Computed values

Fd3̄m Ge(110)/R3̄m B(112̄0) by r2SCAN+rVV10 with HSE06 band edges => valence offset (film less substrate) -0.0467 eV, conduction offset (film less substrate) -1.43 eV
CdS0.25Se0.75/CdS on CdS(001) by HSE06+SOC => electron barrier from the first layer into the second 0.112 eV, hole barrier from the first layer into the second 0.542 eV, calculated first layer's gap 1.45 eV, calculated second layer's gap 2.11 eV
P3̄1m Ta₂N(101̄0)/Fm3̄m BaS(100) by r2SCAN+rVV10 (remark: this method failed a lab check: work of separation) => work of separation 1.34 J/m²
hexagonal Y₄GaN₃ (P6₃/mmc, no. 194) by DFT (r2SCAN) => energy of formation -1.6 eV/atom
Pnma LaLuO₃(100)/F4̄3m ScNiSb(110), coincidence cell 2 by r2SCAN+rVV10 with HSE06 band edges => valence offset (film less substrate) -3.49 eV, conduction offset (film less substrate) 2.71 eV
Pm3̄m BaNbO₃(100)/Fm3̄m Co(100) by r2SCAN+rVV10 => work of separation 2.49 J/m², shortest distance across 2.53 Å, contact potential -2.33 eV
Y₃Si₅/CdS(0001) by r2SCAN with HSE06 band edges (remark: this method failed a lab check: a barrier's change between two contacts on one III–V crystal; this method failed a lab check: a barrier's change between two nitrides or other such compounds on Si or Ge) => electron barrier 0.983 eV, hole barrier 1.18 eV
Fm3̄m Pd(100)/Pa3̄ MgSe₂(100) by r2SCAN+rVV10 => shortest distance across 2.39 Å, interface dipole 0.0600 eV